amorphous In-Ga oxide (In:Ga = 1:2), O atom (bonded to 3 Ga at 1.85 to 1.95 Å), defect-free, quenched sample 2 | r2SCAN with semicore states (remark: such values missed their lab check; a learned potential made the glass) | ¹⁷O NMR quadrupolar coupling parameter C_Q: 4.18 MHz